Computed values

Hf7ZrC8 (Fm-3m); r2SCAN meta-GGA; net moment 0.00 μB/atom
MoSi2As4 (P6_3/mmc, #194); r2SCAN+rVV10; net moment 0.00 μB/atom
CuLiNaOF2 (P1, #1); r2SCAN meta-GGA; net moment 0.00 μB/atom
Cr3O4 (chromium(II,III) oxide) (I4_1/amd, #141); r2SCAN+U (remark: the magnetic order is undecided); net moment 0.00 μB/atom
Fe2MnS4 (I-42m, #121); r2SCAN meta-GGA; net moment 0.00 μB/atom
Ir5Fe3B2 (P4/mbm, #127); r2SCAN meta-GGA; net moment 1.26 μB/atom
RuCrSbO7 (P1, #1); r2SCAN+U+rVV10 (remark: the magnetic order is undecided); net moment 0.07 μB/atom
MoY3N5 (Pbcm, #57); r2SCAN meta-GGA; net moment 0.00 μB/atom
Mn6Ta3Ti3Ge5Si (P-62m, #189); r2SCAN meta-GGA; net moment 0.00 μB/atom
YCo3Si (Imma); r2SCAN meta-GGA (remark: the magnetic order is undecided); net moment 1.04 μB/atom
HfNi2O5 (Pnnm, #58); r2SCAN+U; net moment 0.00 μB/atom
SbBSeS3 (P-1, #2); r2SCAN+rVV10; net moment 0.00 μB/atom